When the band of the symmetric Ge-H stretch of GeH3 bonded to Ge (one mode per cell) at the reacting site before the step GeH3* → GeH* + H2(g) (at the two atoms of one dimer (Ge-GeH3 and Ge-H)) on otherwise H-covered Si(001)-2×1 (2.4 nm² cell) is calculated with rev-vdW-DF2, the vibrational frequency in the harmonic approximation is 2042 cm^-1.